First-principles data

Y<sub>x</sub>Sc<sub>1−x</sub>VO<sub>4</sub> (x = 0.75) (#88), configurationally random alloy by HSE06 hybrid DFT => theoretical band gap with spin-orbit coupling 4.35 eV, theoretical least direct gap 4.35 eV, theoretical gap bowing 0.23 eV
AlTa<sub>3</sub>N<sub>4</sub> (#221), (111) facet, AlTa<sub>3</sub> termination above 4 N and, on the other side, 4 N termination above AlTa<sub>3</sub> by r2SCAN meta-GGA => mean tensile surface stress averaged over directions 0.8 N/m